Calculated properties

When the band of the symmetric Si-H stretch of SiH2 bonded to C and Si (one mode per cell) at the reacting site after the step SiH3CH3(g) → SiH2CH3* + H* (at an adatom and the nearest rest atom (bare Si and bare Si)) on clean Si(111)-2×2 with adatoms (A_cell = 1.5 nm²) is calculated with PBEsol (remark: not checked against measurements; the product may have lower forms), the infrared intensity (per cell, field normal to the surface) is 5.7 km/mol.